## IrPdV6 [Pm-3, cubic]
DFT (r2SCAN) results
unscreened free-carrier plasma energy ħω_p: 3.24 eV
first (lowest) plasmon energy: 10.66 eV
plasmonic figure of merit −ε′/ε″ at 633 nm: 0.33
fraction of incident sunlight absorbed by an opaque specimen: 33 %
T_vis of a 10 nm film: 13 %
⟨ε2^inter⟩ (800–2500 nm): 69

## Nd3IrO7 [Pm]
DFT (r2SCAN) results
electron occupation of the 5d subshell per neodymium atom: 1.2
centre of gravity of the occupied Nd 5d states with respect to the top of the valence band: -3.36 eV
electron occupation of the 5d subshell per iridium atom: 6.3
centre of gravity of the occupied Ir 5d states with respect to the top of the valence band: -4.37 eV
electron occupation of the 2p subshell per oxygen atom: 4.9
centre of gravity of the occupied O 2p states with respect to the top of the valence band: -3.11 eV

## AgCuGa2Y2 [P3m1, trigonal]
DFT (r2SCAN) results
average volume per atom: 20.1 Å³/atom

## AuCuH6Rb2 [I4/mmm, tetragonal]
DFT (r2SCAN) results
NN Cu–H separation: 1.54 Å
NN Au–H separation: 1.66 Å
NN Rb–H separation: 2.97 Å